Computed values

CaSn<sub>4</sub>Te<sub>5</sub> [#139]; r2SCAN+rVV10; shear modulus of elasticity: 28 GPa; Young's modulus: 70 GPa
AgCu3O2 [I4132], temperature: 600, bands: hse06, doping: 21; r2SCAN's bands fitted to HSE06's (with spin-orbit coupling); E<sub>g</sub> used (HSE06+SOC, < 0 for band overlap): 1.56 eV